At the DFT (PBEsol) level, Nb₂TaCN₂ (space group #5) (+3.6% biaxial strain in the (100) plane, other dimensions held) (remark: doubtful: the k-mesh, or the interpolation on it, may be too coarse) shows a DOS within ~0.2 eV of EF of 0.464 states/eV per atom.
According to PET-OMat-S (machine-learned potential), Mn6In2CN (space group P4/mmm) has a bulk modulus of 74 GPa.
At the MACE-MPA-0 (machine-learned potential) level, AlInO₃ (space group #194) (+2% biaxial strain in the (0001) plane, other dimensions held) shows an E_strained − E_unstrained of 10.84 meV per atom and a mean in-plane stress (negative in compression) of 7.365 GPa.
At the DFT (r2SCAN) level, Co₇Ti₄Ge₃Si₃ (space group #160) (at 8 GPa) shows a DOS within ~0.4 eV of EF of 0.701 states/eV per atom.
At the GFN1-xTB (tight binding) level, ordered Ga₂Sb₀.₅P₁.₅As (space group #8) (-1% biaxial strain in the (001) plane) shows an average volume per atom of 23.6 Å^3/atom.
At the DFT (PBEsol) level, Zr3O (space group P6322) (+0.5% biaxial strain in the (10-10) plane) (remark: doubtful: the average over energy may be far from the value at the Fermi level itself, and can even change the other way) shows a DOS within ~0.2 eV of EF of 0.713 states/eV per atom.
At the DFT (r2SCAN) level, ordered Zr₀.₅Ti₀.₅Si (space group #31) (-1.5% uniaxial strain along [010]) shows a length of lattice vector a of 3.736 Å, a lattice parameter b of 6.653 Å, a c of 5.185 Å, a ρ_calc of 5.031 g/cc, an average distance from each atom to its closest neighbor of 2.535 Å and a shortest Ti–X distance (X in the first shell) of 2.575 Å.
According to DFT (PBEsol), Cr₂O₃ (space group #167) has a maximum site-projected spin moment of 2.109 μ_B. In the lab, it shows an ordered moment of 2.76 μB (for Cr, extrapolated to 0 K).